| compound | symmetry | system | functional | formation energy [eV/atom] |
|---|---|---|---|---|
| Ba4Mg3(CO3)6(C2O4) | P-1 | - | PBE0 | -2.17 |
| PdPtCl6 | C2/c | no spin | r2SCAN+rVV10 | -0.68 |